{"formula": "CdHg3ZnSTe4", "sg": "Cm, no. 8", "xc": "DFT-HSE06", "remark": "doubtful: it includes the strain energy of another functional's geometry", "alloy formation enthalpy from the Cm parent compounds Cd4ZnSTe4 and Hg4ZnSTe4 [meV/atom]": -10.47}
{"formula": "Cd2Hg2ZnSTe4", "sg": "Cm, no. 8", "xc": "DFT-HSE06", "remark": "doubtful: it includes the strain energy of another functional's geometry", "alloy formation enthalpy from the Cm parent compounds Cd4ZnSTe4 and Hg4ZnSTe4 [meV/atom]": 5.323}